Computed values

[r²SCAN+rVV10 shifted to the HSE06 gap] Np2BaRb2S7 (space group I4/mmm): refractive index n (λ → ∞) = 2.75, optical permittivity ε_opt = 7.58, refractive index n (λ = 589 nm) = 2.63, zero-frequency electronic birefringence Δn(0) = 0.076, birefringence (λ = 589 nm) = 0.692, direct absorption onset at α = 1 μm⁻¹ = 1.16 eV
[r²SCAN+U shifted to the HSE06 gap] U2SrNa2O7 (space group I4/mmm): refractive index n (λ → ∞) = 1.91, optical permittivity ε_opt = 3.65, refractive index n (λ = 589 nm) = 1.95, zero-frequency electronic birefringence Δn(0) = 0.057, birefringence (λ = 589 nm) = 0.057, Abbe coefficient = 31
[r²SCAN+U shifted to the HSE06 gap] Mo2Sm2O7 (space group I41/a): refractive index n (λ → ∞) = 2.40, optical permittivity ε_opt = 5.76, refractive index n (λ = 589 nm) = 2.34, zero-frequency electronic birefringence Δn(0) = 0.005, birefringence (λ = 589 nm) = 0.018, direct absorption onset at α = 1 μm⁻¹ = 1.41 eV
[r²SCAN+U shifted to the HSE06 gap] CoLi2Fr2O4 (space group P-1): refractive index n (λ → ∞) = 1.91, optical permittivity ε_opt = 3.63, refractive index n (λ = 589 nm) = 1.98, zero-frequency electronic birefringence Δn(0) = 0.070, birefringence (λ = 589 nm) = 0.088, Abbe coefficient = 14